P21/c Hf0.5Zr0.5O2 co-doped with 3.12% Al and 3.12% Sc on the cation sublattice, charge-compensated by vacancies on 1.56% of O sites, stress-free, one quasi-random Hf15Zr15AlScO63 cell; r2SCAN+rVV10 (remark: not checked against measurements); energy relative to the polar orthorhombic Pca2_1 phase -38.7 meV per formula unit
t-phase ZrO2 (space group P42/nmc) with 3.12 cation% Sc and 3.12 cation% V, stress-free, one quasi-random Zr30ScVO64 cell; DFT-LDA (remark: the same calculation in r2SCAN+rVV10 missed its lab check); energy relative to the polar orthorhombic Pca2_1 phase -12.6 meV per formula unit
monoclinic (P21/c) Hf0.5Zr0.5O2 with Y on 3.12% of the cation sites and H on 1.56% of the anion sites, stress-free, one quasi-random Zr16Hf15YO63H cell; r2SCAN+rVV10 (remark: not checked against measurements); energy relative to the polar orthorhombic Pca2_1 phase -35.2 meV per formula unit